Simulation summary

ordered Hf0.75Zr0.25O2 (R-3m) (at 10 GPa) was studied in r²SCAN, where its change in volume equals -3.355 %. Within r²SCAN, Ti5WMn4 (P4/mmm) (at 16 GPa) is found to have a change in volume of -6.960 %. TiNb4C3 (P63/mmc) (at 4 GPa) was studied in r²SCAN, where its change in volume equals -1.750 %. Within GGA-PBEsol, Na3VTe4 (R3m) (at 3 GPa) is found to have a change in volume of -10.52 %.